DFT results

formula; symmetry; system; functional; remark; result
CdZn4Se4Te; Imm2; -; r²SCAN+rVV10; -; orientationally averaged effective hole mass (harmonic average) 0.551 m0
CdGa4P4Se; R3m; on the lattice of CdGa4As4Se; M08-SO; -; calculated minimum direct energy gap 3.252 eV
Nb2Pb; I4/mmm; -; DFT-r2SCAN; without LO-TO splitting; highest optical phonon frequency at Γ 206 cm-1
MnCo4Ga3; R-3m; -3.6% biaxial strain in the (0001) plane; DFT-PBEsol; without LO-TO splitting; highest optical phonon frequency at Γ 312 cm-1